Simulation summary

Pt₂Nb (No. 227) / GGA-PBEsol / polycrystalline Poisson's ratio ν (Hill average): 0.291 / isotropic aggregate V_P: 5.171 km s⁻¹ / isotropic aggregate V_S: 2.810 km s⁻¹ / elastic Debye temperature θ_D: 368.5 K
Ga₃ScSe₄Te₂ (No. 5) / PET-OMAD-S (machine-learned potential) (remark: doubtful: the cell and its end members may not have kept one structure) / E_mix (ref. Sc₂Se₂Te and Ga₂Se₂Te, both Immm): 52.40 meV atom⁻¹
Sc3Sb2Se (Immm), -3.6% uniaxial strain along [100] / r2SCAN meta-GGA / electronic density of states near the Fermi level (within about 0.2 eV): 0.361 states/eV per atom / strain energy per atom: 9.823 meV atom⁻¹ / axial stress under uniaxial loading (tensile positive): -3.711 GPa
2H-CuYO₂, uniaxially strained by -0.8% along [0001] / HSE06 hybrid DFT / calculated band gap E_g: 3.93 eV [expt.: unstrained CuYO2 (phase not stated): optical gap 3.5 eV]